Calculated properties

r²SCAN predicts that an O atom (bonded to 3 Ga; 2.70 Å from the defect) at interstitial H (charge +1; as a hydroxyl; nearest metals Ga at 2.5 Å, Zn at 2.7 Å, In at 2.8 Å, Ga at 3.4 Å and Ga at 3.4 Å) in amorphous indium gallium zinc oxide with an atomic ratio of In:Ga:Zn = 1:3:2 (remark: such values missed their lab check; a learned potential made the glass) has an oxygen-17 quadrupolar coupling C_Q of 6.15 MHz and a η_Q of 0.26.

r²SCAN-D4//ωB97X-D3(BJ) predicts that the gas-phase dissociative ionization e⁻ + WO2Me2 → W(O)Me2 + O⁺ + 2 e⁻ (remark: not checked against measurements; a ground state's spin is unsure) has a thermodynamic threshold (T = 0 K) of 21.62 eV.

CCSD(T)//ωB97X-D3(BJ) gives the gas-phase dissociative electron attachment e⁻ + ZrCpMe2 → ZrCpMe + CH3⁻ (remark: not checked against measurements) a thermodynamic threshold (T = 0 K) of 2.93 eV.

r²SCAN+rVV10//rev-vdW-DF2 predicts that solid Sn(dmae)2 (molecular crystal, space group Aea2, 2 formula units per primitive cell) (remark: the same calculation in rev-vdW-DF2 missed its lab check on differences between like compounds; melting and decomposition are ignored) has a log₁₀(P_sat/Pa) at 25 °C of -2.0, a log₁₀(P_sat/Pa) at 50 °C of -0.7, a log₁₀(P_sat/Pa) at 100 °C of 1.4, a log₁₀(P_sat/Pa) at 150 °C of 3.0 and an equilibrium sublimation temperature at p = 1 Torr of 394 K.

r²SCAN+rVV10 gives 4H hexagonal KTaO3 (stress-free, space group P21) (remark: not checked against measurements; the 4H hexagonal cell's phonons weren't tested) a lattice constant along the shortest axis of 5.818 Å, a second-largest lattice parameter of 5.856 Å, a maximum cell edge length, max(a, b, c) of 9.640 Å, a volume per formula unit of 71.08 Å3 and a Δr_max from ideal atomic positions of 0.24 Å.

RPBE//r²SCAN+rVV10 predicts that the etch step *TiF + HF(g) → *TiF-F + H (on 1 O) (HF splitting its H-F bond; once the site has reacted with 1 HF) on bare tetragonal SrTiO3(001), TiO2-ended (1.21 nm² cell) (remark: not checked against measurements; a surface atom is also pulled from its site) has an E(product) − E(separated reactants) of -0.87 eV.

r²SCAN-D4//ωB97X-D3(BJ) predicts that the gas-phase dissociative ionization e⁻ + Fe(CO)3(NMe3) → Fe(CO)3⁺ + NMe3 + 2 e⁻ (remark: not checked against measurements) has a thermodynamic threshold (T = 0 K) of 9.33 eV.

ωB97X-D3(BJ) gives gaseous IrCp(PH3) (name: (cyclopentadienyl)(phosphine)iridium) a charge on the Ir atom from Hirshfeld population analysis (HPA) of -0.08 e, a q_Hirshfeld(Cp) of -0.04 e, a Hirshfeld charge on PH3 of 0.12 e, a Hirshfeld atomic spin population of iridium of 1.48, a sum of Hirshfeld atomic spin populations over the Cp ligand of 0.37 and a PH3 ligand spin population (Hirshfeld) of 0.15.

HSE06 predicts that a Rh-on-Si substitution (RhSi) in β-Si3N4 (net magnetization 2 μB (q = -1), 3 μB (q = -2)) (remark: such values missed their lab check) has a PL FWHM (0 K, electron capture, initial charge -1) of 0.55 eV and a PL band width W(0 K) for hole capture by the -2 state of 0.50 eV.

r²SCAN predicts that the 13 O atoms (those within 4 Å of the defect) at an O vacancy holding one H (charge +1; as H on metal; the missing O was bonded to 2 In, 1 Ga and 1 Zn; nearest metals Ga at 2.0 Å, In at 2.0 Å, In at 2.5 Å, Zn at 2.8 Å and Zn at 3.5 Å) in InGaZnO4 (amorphous, low density, 4.75 g/cm³) (remark: not checked against measurements; a learned potential made the glass; without the cell's charged background, about 0.2 eV higher per unit of positive charge) has a mean initial-state ΔE_B(O 1s) relative to the same atoms with no defect of 0.20 eV.

HSE06 gives a silicon–germanium divacancy (VSi–VGe) in zinc-blende SiGe (F-43m, cubic) (an ordered alloy, charge -2, spin 1, about Cs symmetry, nucleus: Si with 3 Ge at 2.47 to 2.62 Å and 2 Si at 2.77 to 2.79 Å, 4.33 Å from the atom with the most spin) (remark: rough, as it's sensitive to the k-mesh; the isotropic part lacks core polarization) an isotropic ²⁹Si hyperfine parameter A_iso of -32.2 MHz and an anisotropic ²⁹Si hyperfine constant b (A∥ = a + 2b) of -0.37 MHz.

RPBE gives the As_2O≡Ga• defect near the interface of Al2O3 on cation-ended In0.5Ga0.5As(001) (0.5 Å into the In0.5Ga0.5As from interface 2, the lower cation-terminated (001) face of In0.5Ga0.5As against Al2O3, total charge 0, reaction: among the atoms of Ga• + HF, a step that breaks In-As, In-F, Al-O and O-H and forms Ga-F, In-H and Al-F) (remark: one path at one site in one model; a more direct path may be much lower; the products have a lower arrangement; not checked against measurements) an activation energy for the reverse reaction, E_a,r of 0.22 eV.

ωB97M-V/SMD//B3LYP-D4 predicts that water attack on Ge(SiH3)2F–H (molecular model of SiGe) with Ge–H bond scission in the aqueous phase (3 additional explicit water molecules, pure water, associative mechanism) (remark: this method missed its lab check; the change with temperature is unreliable; ωB97M-V's barriers for Ge and SiGe are far above those from measured etch rates) has a largest free energy barrier at 80 °C measured from the reactants or any preceding minimum of 144.6 kJ mol⁻¹, a log₁₀(k_TST/s⁻¹) per bond (pure H₂O, 80 °C) of -8.5, a largest free energy barrier at 160 °C measured from the reactants or any preceding minimum of 158.0 kJ mol⁻¹ and a log₁₀(k_TST/s⁻¹) per bond (pure H₂O, 160 °C) of -6.1.

r²SCAN + Landauer transport predicts that the (101) symmetric tilt grain boundary about the [010] axis in θ-CuAl2, with Mo replacing Al (areal solute density 4.34 atoms/nm²) (remark: this method missed its lab check on pure metals' clean boundaries; a lower structure of the clean boundary exists; the solute changed the boundary's structure; may not be converged) has a RA_doped − RA_clean of 1.17 fΩ m², an area-normalized resistance of 1.84 fΩ m², an average electron reflection coefficient of 64.2 % and a ballistic Landauer conductance per unit area of 0.3495 ×10¹⁵ S/m².

harmonic transition-state theory on r²SCAN+rVV10//rev-vdW-DF2 gives the dissociation step *AlH2(CH3) → *AlH2 + *CH3 on the (110) facet of IrAl terminated by both Al and Ir (remark: the same calculation in rev-vdW-DF2 missed its lab check on barriers; a bond is so stretched that an adsorbate may be little more than its pieces; the barrier may be far too high, as the path may not begin at the reactant's lowest pose) a log₁₀ of the forward rate constant k_f (s⁻¹) at 200 °C of -4.2, a log₁₀ of the forward rate constant k_f (s⁻¹) at 300 °C of -1.4, a log₁₀ of the forward rate constant k_f (s⁻¹) at 400 °C of 0.5 and a log10 of the site-normalized backward rate constant in s⁻¹ at unit coverages, 300 °C of 6.1.

PBEsol ΔSCF on r²SCAN+rVV10 geometries predicts that an O atom (bonded to C; one of 4 alike) of intact adsorbed Mo(CO)6 on p(2×2)-O/Ir(111) (0.25 ML, fcc hollow) (areal coverage of 0.98 per square nanometer) (remark: not checked against measurements; partly dissociated, with a bond stretched by over 18%; at best metastable, as a reacted form is lower; a bond of the surface opens) has an O 1s XPS chemical shift (work function of the adsorbate-free surface added) from O bound to C in gas-phase molybdenum hexacarbonyl of -1.54 eV.